Simulation summary

- BaCdMoWO$_{8}$ (I$\bar{4}$): BLYP (remark: doubtful) hole effective mass (harmonic mean over directions) 3.100 mₑ
- Au2InGaO4 (C2/m), -3% uniaxial strain along [001], other dimensions held: PET-MAD-S 1.6 (machine-learned potential) ΔE vs. the undeformed cell 8.191 meV/atom, stress along the uniaxial loading direction (positive for tension) -6.730 GPa
- Pb$_{3}$S$_{2}$Te (P$\bar{3}$m1): DFT-r2SCAN cell volume per atom 29 A^3/atom
- In$_{3}$AlGa$_{2}$N$_{6}$ (P31m): DFT-PBE electron band mass 0.10 mₑ
- potassium metatantalate (Pm$\bar{3}$m), -3% uniaxial strain along [111]: DFT-r2SCAN (remark: doubtful) hole effective mass (harmonic mean over directions) 1.481 mₑ
- LiCuCl$_{2}$ (P4/mmm): DFT-PBEsol hole effective mass (harmonic mean over directions) 0.770 mₑ
- In3GaP4 (Amm2), +0.75% biaxial strain in the (001) plane: DFT (LDA) electron band mass 0.05 mₑ
- Cu$_{5}$FeSe$_{6}$ (P3m1), -3% biaxial strain in the (0001) plane: PET-OMat-S (machine-learned potential) ΔE vs. the undeformed cell 10.73 meV/atom, mean in-plane normal stress in the tension-positive convention -2.994 GPa
- CoCuAg$_{2}$ (P4/mmm): DFT-r2SCAN electronic DOS in a window of about ±0.2 eV centered on the Fermi energy 0.420 states/eV per atom, mean Fermi velocity ⟨v$_{F}$⟩ 5.620 10⁵ m/s, degree of spin polarisation around E$_{F}$ -33.85 %, highest spin moment of any atom 2.058 μB
- Mg$_{4}$ZnO$_{5}$ (R$\bar{3}$m): DFT-PBEsol hole effective mass (harmonic mean over directions) 1.259 mₑ
- ZrSi5C6 (P31m): GFN1-xTB (tight binding) (remark: doubtful) hole effective mass (harmonic mean over directions) 3.330 mₑ
- LiAsF$_{4}$ (C2/m): r2SCAN+D3(BJ) compression modulus 32 GPa
- rutile GeO2 (P42/mnm), +0.5% biaxial strain in the (001) plane: DFT-PBE electron band mass 0.23 mₑ
- Rb$_{3}$Ge$_{3}$Br$_{2}$ClI$_{6}$ (Cm), +0.75% biaxial strain in the (001) plane: DFT-PBE electron band mass 0.07 mₑ
- MgZn$_{2}$O$_{3}$ (I$\bar{4}$m2): SevenNet-l3i5 (machine-learned potential) (remark: without LO-TO splitting) highest Γ-point phonon frequency 566 cm⁻¹
- SrSc2TiO6 (Imm2): DFT-r2SCAN computed smallest direct gap 3.343 eV